Relaxed structures from a DFT study of AlH(CH3) adsorbed on Al/Ni-terminated NiAl(110) precovered with 2.4 acac per nm²

They can include metastable forms and reference structures, such as a clean host or a free molecule. Learned potentials proposed many of the starting structures, and made any amorphous part.

A slab (Al57C21H32Ni56O8), relaxed in rev-vdW-DF2 with the first 56 atoms held:
174
Lattice="14.112 0 0 -4.704 11.6418 0 0 0 25" pbc="T T F"
Ni 0 0 6
Ni 7.056 0 6
Al 4.704 0.832 6
Al 11.76 0.832 6
Ni 2.352 1.663 6
Ni 9.408 1.663 6
Al 0 2.495 6
Al 7.056 2.495 6
Ni 4.704 3.326 6
Ni 11.76 3.326 6
Al 2.352 4.158 6
Al 9.408 4.158 6
Ni 0 4.989 6
Ni 7.056 4.989 6
Al -2.352 5.821 6
Al 4.704 5.821 6
Ni 2.352 6.652 6
Ni 9.408 6.652 6
Al 0 7.484 6
Al 7.056 7.484 6
Ni -2.352 8.316 6
Ni 4.704 8.316 6
Al 2.352 9.147 6
Al 9.408 9.147 6
Ni 0 9.979 6
Ni 7.056 9.979 6
Al -2.352 10.81 6
Al 4.704 10.81 6
Ni 3.528 0 8.037
Ni 10.584 0 8.037
Al 1.176 0.832 8.037
Al 8.232 0.832 8.037
Ni 5.88 1.663 8.037
Ni 12.936 1.663 8.037
Al 3.528 2.495 8.037
Al 10.584 2.495 8.037
Ni 1.176 3.326 8.037
Ni 8.232 3.326 8.037
Al -1.176 4.158 8.037
Al 5.88 4.158 8.037
Ni 3.528 4.989 8.037
Ni 10.584 4.989 8.037
Al 1.176 5.821 8.037
Al 8.232 5.821 8.037
Ni -1.176 6.652 8.037
Ni 5.88 6.652 8.037
Al 3.528 7.484 8.037
Al 10.584 7.484 8.037
Ni 1.176 8.316 8.037
Ni 8.232 8.316 8.037
Al -1.176 9.147 8.037
Al 5.88 9.147 8.037
Ni -3.528 9.979 8.037
Ni 3.528 9.979 8.037
Al 1.176 10.81 8.037
Al 8.232 10.81 8.037
Al 11.766 0.828 10.023
Al 7.059 2.5 10.034
Ni 4.69 3.321 10.033
Ni 11.746 3.33 10.022
Al 2.351 4.159 10.036
Ni 7.084 4.992 10.046
Al 4.708 5.812 10.034
Al 7.048 7.474 10.034
Al 9.409 9.15 10.036
Al 2.357 9.15 10.03
Ni 0.022 9.976 10.032
Ni 7.039 9.968 10.031
Al -2.341 10.804 10.018
Ni 0.025 0.008 10.063
Ni 7.057 0.007 10.106
Al 4.703 0.826 10.051
Ni 2.352 1.667 10.137
Ni 9.394 1.652 10.069
Al -0.001 2.487 10.051
Al 9.415 4.155 10.053
Ni -0.017 5.016 10.06
Al -2.342 5.828 10.07
Ni 9.406 6.631 10.119
Ni 2.369 6.669 10.057
Al -0.017 7.472 10.074
Ni -2.355 8.284 10.097
Ni 4.698 8.303 10.117
Al 4.71 10.809 10.06
Ni 10.621 0.011 11.933
Ni 12.916 1.603 11.947
Ni 5.897 1.66 11.911
Ni 1.197 3.322 11.929
Ni 8.234 3.314 11.931
Ni 3.554 4.98 11.927
Ni 5.876 6.636 11.921
Ni 1.216 8.336 11.912
Ni 8.18 8.313 11.901
Ni -3.496 10.017 11.921
Ni 3.516 9.963 11.913
Ni -1.186 11.632 11.92
Ni 10.634 4.965 11.991
Al -1.143 4.052 12.107
Al 1.214 5.788 12.137
Al -1.16 9.166 12.125
Al 8.242 10.77 12.15
Al 10.603 2.499 12.172
Al 5.893 4.145 12.151
Ni -1.163 6.607 12.151
Al 10.509 7.577 12.219
Al 1.171 0.819 12.429
Al 8.266 0.814 12.387
Al 3.573 2.49 12.402
Al 8.243 5.797 12.412
Al 3.527 7.452 12.431
Al 5.885 9.153 12.413
Al 1.167 10.799 12.43
H -0.969 6.753 13.691
Al 11.586 5.76 14.048
O 8.221 0.862 14.236
O 10.559 7.333 14.248
O 1.118 0.879 14.286
O 3.446 2.481 14.252
O 8.135 5.873 14.284
O 3.441 7.475 14.289
O 5.738 9.124 14.264
O 1.135 10.934 14.281
H -3.357 9.93 14.755
H 12.814 1.581 15.138
H 8.41 3.407 15.087
H 3.635 5.028 15.072
H 1.002 8.225 15.097
H 5.98 11.623 15.084
C 7.661 1.435 15.242
C 2.868 3.066 15.239
C 9.944 8.035 15.206
H -1.238 11.546 15.245
C 5.578 0.035 15.295
C 0.807 1.647 15.272
H 5.775 6.521 15.281
C 7.883 6.615 15.296
C 3.103 8.243 15.267
C 5.142 9.692 15.254
C -3.431 9.249 15.632
C 1.613 2.691 15.746
C 8.712 7.686 15.716
C 6.418 1.057 15.769
C 8.414 2.589 15.833
C 3.608 4.223 15.833
C 3.894 9.293 15.753
C -0.524 1.373 15.903
H -1.446 4.281 15.857
C 11.86 5.031 15.857
C 1.756 7.966 15.866
H -2.395 8.989 15.904
C 5.869 10.849 15.867
H 9.47 2.314 15.985
H 4.653 3.932 16.016
C 6.595 6.341 16.003
C -0.429 11.396 15.982
H 13.507 0.302 16.141
H 1.643 6.889 16.065
H 6.887 10.534 16.145
H 10.948 4.545 16.24
H 6.544 5.278 16.284
H -0.461 10.339 16.287
H 8.335 8.298 16.536
H -3.919 9.774 16.463
H 6.07 1.605 16.646
H 1.238 3.254 16.6
H -1.973 5.828 16.569
H 3.496 9.862 16.593
H 5.353 11.27 16.739
H -0.715 1.977 16.798
H 7.981 2.949 16.776
H 3.15 4.604 16.756
H 1.565 8.544 16.779
H 4.102 0.397 16.855
H 6.447 6.97 16.89

A slab (Al57C21H32Ni56O8), relaxed in rev-vdW-DF2 with the first 56 atoms held:
174
Lattice="14.112 0 0 -4.704 11.6418 0 0 0 25" pbc="T T F"
Ni 0 0 6
Ni 7.056 0 6
Al 4.704 0.832 6
Al 11.76 0.832 6
Ni 2.352 1.663 6
Ni 9.408 1.663 6
Al 0 2.495 6
Al 7.056 2.495 6
Ni 4.704 3.326 6
Ni 11.76 3.326 6
Al 2.352 4.158 6
Al 9.408 4.158 6
Ni 0 4.989 6
Ni 7.056 4.989 6
Al -2.352 5.821 6
Al 4.704 5.821 6
Ni 2.352 6.652 6
Ni 9.408 6.652 6
Al 0 7.484 6
Al 7.056 7.484 6
Ni -2.352 8.316 6
Ni 4.704 8.316 6
Al 2.352 9.147 6
Al 9.408 9.147 6
Ni 0 9.979 6
Ni 7.056 9.979 6
Al -2.352 10.81 6
Al 4.704 10.81 6
Ni 3.528 0 8.037
Ni 10.584 0 8.037
Al 1.176 0.832 8.037
Al 8.232 0.832 8.037
Ni 5.88 1.663 8.037
Ni 12.936 1.663 8.037
Al 3.528 2.495 8.037
Al 10.584 2.495 8.037
Ni 1.176 3.326 8.037
Ni 8.232 3.326 8.037
Al -1.176 4.158 8.037
Al 5.88 4.158 8.037
Ni 3.528 4.989 8.037
Ni 10.584 4.989 8.037
Al 1.176 5.821 8.037
Al 8.232 5.821 8.037
Ni -1.176 6.652 8.037
Ni 5.88 6.652 8.037
Al 3.528 7.484 8.037
Al 10.584 7.484 8.037
Ni 1.176 8.316 8.037
Ni 8.232 8.316 8.037
Al -1.176 9.147 8.037
Al 5.88 9.147 8.037
Ni -3.528 9.979 8.037
Ni 3.528 9.979 8.037
Al 1.176 10.81 8.037
Al 8.232 10.81 8.037
Al 11.766 0.828 10.023
Al 7.059 2.5 10.034
Ni 4.689 3.321 10.033
Ni 11.746 3.33 10.022
Al 2.351 4.16 10.036
Ni 7.084 4.992 10.046
Al 4.708 5.813 10.034
Al 7.048 7.474 10.034
Al 2.357 9.151 10.031
Al 9.41 9.15 10.037
Ni 0.022 9.976 10.032
Ni 7.039 9.968 10.03
Al -2.341 10.805 10.018
Ni 0.024 0.009 10.063
Ni 7.056 0.007 10.106
Al 4.703 0.826 10.051
Ni 2.352 1.667 10.136
Ni 9.394 1.652 10.069
Al -0.001 2.487 10.052
Al 9.415 4.156 10.053
Ni -0.016 5.016 10.06
Al -2.342 5.828 10.069
Ni 9.406 6.632 10.119
Ni 2.369 6.669 10.058
Al -0.017 7.472 10.073
Ni -2.355 8.284 10.097
Ni 4.699 8.303 10.118
Al 4.71 10.809 10.059
Ni 10.62 0.01 11.933
Ni 12.914 1.603 11.946
Ni 5.897 1.66 11.911
Ni 1.198 3.323 11.929
Ni 8.233 3.315 11.931
Ni 3.553 4.98 11.927
Ni 5.877 6.636 11.922
Ni 1.216 8.336 11.912
Ni 8.181 8.313 11.901
Ni -3.497 10.018 11.922
Ni 3.518 9.965 11.913
Ni -1.186 11.634 11.921
Ni 10.635 4.968 11.991
Al -1.143 4.053 12.107
Al 1.214 5.788 12.138
Ni -1.164 6.609 12.15
Al -1.16 9.167 12.124
Al 8.242 10.77 12.149
Al 10.602 2.501 12.172
Al 5.893 4.146 12.152
Al 10.509 7.577 12.219
Al 1.169 0.82 12.428
Al 8.265 0.815 12.389
Al 3.572 2.49 12.405
Al 8.245 5.798 12.414
Al 3.527 7.452 12.43
Al 5.886 9.153 12.415
Al 1.167 10.799 12.428
H -0.97 6.764 13.688
Al 11.591 5.764 14.049
O 8.232 0.871 14.238
O 1.124 0.894 14.285
O 3.459 2.492 14.257
O 8.144 5.87 14.285
O 10.564 7.337 14.252
O 3.44 7.476 14.288
O 5.74 9.12 14.266
O 1.152 10.939 14.278
H -3.364 9.935 14.735
H 12.816 1.63 15.104
H 8.431 3.406 15.112
H 3.667 5.026 15.099
H 1.003 8.227 15.103
H 5.99 11.618 15.083
C 7.673 1.435 15.249
C 2.88 3.071 15.247
C 9.942 8.043 15.203
H -1.228 11.556 15.225
C 5.588 0.039 15.291
C 0.807 1.667 15.264
H 5.78 6.512 15.28
C 7.887 6.614 15.296
C 3.104 8.241 15.269
C 5.145 9.69 15.255
C -3.443 9.266 15.62
C 1.62 2.704 15.745
C 8.71 7.69 15.712
C 6.429 1.057 15.773
C 3.897 9.291 15.755
C -0.534 1.411 15.879
C 8.43 2.582 15.852
C 3.626 4.217 15.854
H -1.374 4.344 15.86
C 11.88 5.035 15.856
C 1.759 7.964 15.869
H -2.408 9.014 15.905
C 5.873 10.847 15.867
H 9.483 2.301 16.005
H 4.667 3.914 16.043
C 6.6 6.335 16.003
C -0.425 11.403 15.968
H 13.478 0.342 16.117
H 1.645 6.887 16.064
H 11 4.479 16.218
H 6.888 10.53 16.153
H 6.554 5.272 16.284
H -0.462 10.345 16.273
H -3.941 9.799 16.441
H 8.328 8.306 16.527
H 1.245 3.267 16.599
H -2.021 5.84 16.581
H 3.5 9.859 16.597
H 6.081 1.601 16.652
H 5.353 11.273 16.735
H 4.101 0.404 16.839
H -0.728 2.019 16.771
H 7.995 2.936 16.796
H 3.165 4.596 16.776
H 1.57 8.54 16.784
H 6.449 6.963 16.89

A slab (Al57C21H32Ni56O8), relaxed in rev-vdW-DF2 with the first 56 atoms held:
174
Lattice="14.112 0 0 -4.704 11.6418 0 0 0 25" pbc="T T F"
Ni 0 0 6
Ni 7.056 0 6
Al 4.704 0.832 6
Al 11.76 0.832 6
Ni 2.352 1.663 6
Ni 9.408 1.663 6
Al 0 2.495 6
Al 7.056 2.495 6
Ni 4.704 3.326 6
Ni 11.76 3.326 6
Al 2.352 4.158 6
Al 9.408 4.158 6
Ni 0 4.989 6
Ni 7.056 4.989 6
Al -2.352 5.821 6
Al 4.704 5.821 6
Ni 2.352 6.652 6
Ni 9.408 6.652 6
Al 0 7.484 6
Al 7.056 7.484 6
Ni -2.352 8.316 6
Ni 4.704 8.316 6
Al 2.352 9.147 6
Al 9.408 9.147 6
Ni 0 9.979 6
Ni 7.056 9.979 6
Al -2.352 10.81 6
Al 4.704 10.81 6
Ni 3.528 0 8.037
Ni 10.584 0 8.037
Al 1.176 0.832 8.037
Al 8.232 0.832 8.037
Ni 5.88 1.663 8.037
Ni 12.936 1.663 8.037
Al 3.528 2.495 8.037
Al 10.584 2.495 8.037
Ni 1.176 3.326 8.037
Ni 8.232 3.326 8.037
Al -1.176 4.158 8.037
Al 5.88 4.158 8.037
Ni 3.528 4.989 8.037
Ni 10.584 4.989 8.037
Al 1.176 5.821 8.037
Al 8.232 5.821 8.037
Ni -1.176 6.652 8.037
Ni 5.88 6.652 8.037
Al 3.528 7.484 8.037
Al 10.584 7.484 8.037
Ni 1.176 8.316 8.037
Ni 8.232 8.316 8.037
Al -1.176 9.147 8.037
Al 5.88 9.147 8.037
Ni -3.528 9.979 8.037
Ni 3.528 9.979 8.037
Al 1.176 10.81 8.037
Al 8.232 10.81 8.037
Al 4.692 0.827 10.044
Al 11.762 0.832 10.023
Ni 2.316 1.637 10.042
Al -0.012 2.488 10.024
Al 7.061 2.487 10.039
Ni 11.756 3.342 10.004
Al 2.325 4.127 10.012
Al 9.421 4.154 10.036
Al -2.33 5.824 10.044
Al 7.058 7.48 10.024
Ni 4.706 8.274 10.048
Al 2.371 9.147 10.026
Al 9.418 9.155 10.045
Ni 0.024 9.986 10.039
Ni 7.08 9.993 10.037
Al -2.335 10.802 10.01
Al 4.708 10.799 10.033
Ni 0.015 0.004 10.118
Ni 7.048 0.002 10.133
Ni 9.394 1.646 10.059
Ni 4.709 3.361 10.056
Ni 0.015 5.024 10.124
Ni 7.083 4.996 10.141
Al 4.712 5.815 10.113
Ni 9.42 6.631 10.099
Al -0.007 7.475 10.074
Ni -2.348 8.282 10.078
Ni 2.336 6.618 10.18
Ni 10.6 0.002 11.911
Ni 5.876 1.644 11.923
Ni 12.936 1.597 11.919
Ni 1.148 3.25 11.931
Ni 8.275 3.303 11.917
Ni 8.216 8.306 11.902
Ni 1.217 8.379 11.901
Ni -3.483 10.042 11.916
Ni 3.54 10.003 11.93
Ni -1.218 11.624 11.949
Ni 3.414 4.896 11.983
Ni 10.666 4.949 11.963
Ni 6.018 6.726 12.004
Al 3.522 2.443 12.11
Al -1.151 4.034 12.116
Ni -1.198 6.606 12.09
Al -1.158 9.159 12.122
Al 5.876 9.169 12.139
Al 10.627 2.483 12.164
Al 5.956 4.058 12.21
Al 3.553 7.542 12.218
Al 10.536 7.605 12.205
Al 8.261 0.83 12.413
Al 1.154 5.747 12.415
Al 8.376 5.797 12.396
Al 1.16 10.803 12.432
Al 8.236 10.76 12.383
Al 1.181 0.831 12.524
O 5.559 5.287 13.521
H -1.028 6.873 13.604
C 4.151 5.247 13.828
Al 11.604 5.764 14.011
O 1.389 6.148 14.227
O 10.622 7.367 14.225
O 8.077 10.688 14.225
O 8.369 0.929 14.262
O 8.284 5.772 14.268
C 3.716 6.607 14.281
O 1.258 11.058 14.269
O 0.908 0.832 14.369
C 2.393 6.881 14.641
H 4.315 3.228 14.656
H -3.393 9.935 14.749
H 4.49 7.218 14.767
H 3.546 0.309 14.944
C 3.89 4.212 14.917
H 2.81 4.102 15.066
H 1.196 8.603 15.053
C 5.644 0.227 15.216
H 0.722 3.382 15.194
C 9.993 8.008 15.215
H 5.601 11.123 15.188
C 0.207 1.339 15.323
C 7.819 1.472 15.29
H 8.797 3.348 15.3
C 7.706 11.349 15.262
C 8.113 6.368 15.383
C 2.035 8.052 15.503
H 2.884 8.736 15.643
C -3.461 9.27 15.634
C 6.519 1.194 15.737
C 4.258 0.089 15.764
C 13.103 0.809 15.783
H 12.083 3.925 15.752
C 11.84 4.997 15.81
C 8.846 7.514 15.793
H 4.344 4.541 15.874
H -2.423 9.061 15.945
C 6.423 10.89 15.891
C 8.664 2.494 15.992
C 0.755 2.579 15.956
H 6.727 4.845 15.972
H 6.439 9.795 16.003
H -0.628 10.686 16.058
H 9.67 2.085 16.173
H 1.813 2.432 16.218
H 6.161 6.504 16.231
C 7.043 5.842 16.295
H 10.916 5.1 16.404
H -1.459 5.502 16.357
H 10.112 9.786 16.438
H 1.706 7.68 16.489
H 4.063 0.756 16.614
H 12.658 1.3 16.649
H 6.163 1.764 16.596
H 8.481 8.033 16.681
H 0.187 2.9 16.838
H 8.226 2.845 16.934
H 6.224 11.367 16.859
H 7.374 5.833 17.344

A slab (Al57C21H32Ni56O8), relaxed in rev-vdW-DF2 with the first 56 atoms held:
174
Lattice="14.112 0 0 -4.704 11.6418 0 0 0 25" pbc="T T F"
Ni 0 0 6
Ni 7.056 0 6
Al 4.704 0.832 6
Al 11.76 0.832 6
Ni 2.352 1.663 6
Ni 9.408 1.663 6
Al 0 2.495 6
Al 7.056 2.495 6
Ni 4.704 3.326 6
Ni 11.76 3.326 6
Al 2.352 4.158 6
Al 9.408 4.158 6
Ni 0 4.989 6
Ni 7.056 4.989 6
Al -2.352 5.821 6
Al 4.704 5.821 6
Ni 2.352 6.652 6
Ni 9.408 6.652 6
Al 0 7.484 6
Al 7.056 7.484 6
Ni -2.352 8.316 6
Ni 4.704 8.316 6
Al 2.352 9.147 6
Al 9.408 9.147 6
Ni 0 9.979 6
Ni 7.056 9.979 6
Al -2.352 10.81 6
Al 4.704 10.81 6
Ni 3.528 0 8.037
Ni 10.584 0 8.037
Al 1.176 0.832 8.037
Al 8.232 0.832 8.037
Ni 5.88 1.663 8.037
Ni 12.936 1.663 8.037
Al 3.528 2.495 8.037
Al 10.584 2.495 8.037
Ni 1.176 3.326 8.037
Ni 8.232 3.326 8.037
Al -1.176 4.158 8.037
Al 5.88 4.158 8.037
Ni 3.528 4.989 8.037
Ni 10.584 4.989 8.037
Al 1.176 5.821 8.037
Al 8.232 5.821 8.037
Ni -1.176 6.652 8.037
Ni 5.88 6.652 8.037
Al 3.528 7.484 8.037
Al 10.584 7.484 8.037
Ni 1.176 8.316 8.037
Ni 8.232 8.316 8.037
Al -1.176 9.147 8.037
Al 5.88 9.147 8.037
Ni -3.528 9.979 8.037
Ni 3.528 9.979 8.037
Al 1.176 10.81 8.037
Al 8.232 10.81 8.037
Al 4.703 0.827 10.05
Al 11.766 0.828 10.022
Al 7.059 2.5 10.034
Ni 4.689 3.321 10.033
Ni 11.746 3.33 10.021
Al 2.351 4.16 10.036
Ni 7.083 4.993 10.046
Al 4.708 5.813 10.034
Al 7.048 7.475 10.034
Al 2.356 9.151 10.03
Al 9.409 9.15 10.037
Ni 0.022 9.976 10.032
Ni 7.038 9.968 10.031
Al -2.341 10.805 10.018
Ni 0.024 0.009 10.063
Ni 7.056 0.008 10.106
Ni 2.351 1.668 10.137
Ni 9.394 1.652 10.069
Al -0.001 2.488 10.051
Al 9.415 4.156 10.053
Ni -0.017 5.017 10.06
Al -2.342 5.828 10.069
Ni 9.405 6.632 10.119
Ni 2.368 6.67 10.057
Al -0.017 7.473 10.073
Ni -2.355 8.284 10.097
Ni 4.698 8.304 10.117
Al 4.71 10.809 10.06
Ni 10.621 0.012 11.933
Ni 12.915 1.604 11.946
Ni 5.895 1.66 11.911
Ni 1.197 3.324 11.928
Ni 8.234 3.316 11.931
Ni 3.553 4.981 11.927
Ni 5.876 6.637 11.921
Ni 1.216 8.338 11.912
Ni 8.179 8.314 11.901
Ni -3.496 10.018 11.921
Ni 3.516 9.964 11.913
Ni -1.185 11.635 11.92
Ni 10.634 4.968 11.992
Al -1.144 4.055 12.107
Al 1.213 5.789 12.137
Ni -1.165 6.61 12.149
Al -1.16 9.168 12.125
Al 8.242 10.771 12.149
Al 10.602 2.501 12.172
Al 5.893 4.146 12.151
Al 10.508 7.578 12.219
Al 1.17 0.82 12.427
Al 8.266 0.815 12.384
Al 3.572 2.491 12.404
Al 8.243 5.799 12.414
Al 3.527 7.453 12.429
Al 5.884 9.154 12.416
Al 1.167 10.8 12.432
H -0.968 6.761 13.687
Al 11.589 5.765 14.047
O 8.223 0.866 14.233
O 10.559 7.337 14.25
O 1.125 0.893 14.283
O 3.453 2.496 14.255
O 8.136 5.874 14.286
O 3.447 7.477 14.288
O 5.741 9.132 14.267
O 1.138 10.936 14.283
H -3.365 9.936 14.741
H 12.813 1.616 15.095
H 8.409 3.414 15.082
H 3.657 5.032 15.085
H 1.004 8.227 15.095
H 5.983 11.629 15.087
C 7.663 1.441 15.238
C 2.871 3.078 15.242
C 9.94 8.042 15.202
H -1.236 11.554 15.241
C 5.581 0.041 15.294
C 0.803 1.668 15.26
H 5.773 6.517 15.277
C 7.88 6.62 15.296
C 3.105 8.244 15.265
C 5.14 9.699 15.255
C -3.44 9.262 15.622
C 1.611 2.708 15.739
C 8.707 7.694 15.711
C 3.89 9.299 15.749
C 6.421 1.064 15.766
C 8.417 2.596 15.828
C 3.614 4.227 15.846
C -0.538 1.406 15.873
H -1.373 4.355 15.864
C 11.879 5.043 15.857
C 1.758 7.963 15.862
H -2.404 9.006 15.899
C 5.864 10.857 15.871
H 9.473 2.322 15.975
H 4.655 3.927 16.039
C 6.592 6.346 16.002
C -0.428 11.407 15.98
H 13.482 0.337 16.115
H 1.645 6.886 16.054
H 11 4.488 16.223
H 6.878 10.541 16.16
H 6.546 5.285 16.291
H -0.462 10.351 16.291
H -3.932 9.791 16.448
H 8.327 8.31 16.527
H 6.073 1.614 16.641
H 1.232 3.274 16.59
H -2.023 5.853 16.578
H 3.49 9.868 16.588
H 5.34 11.281 16.737
H 4.101 0.412 16.849
H -0.738 2.016 16.762
H 7.986 2.955 16.772
H 3.15 4.61 16.764
H 1.567 8.537 16.777
H 6.44 6.98 16.885
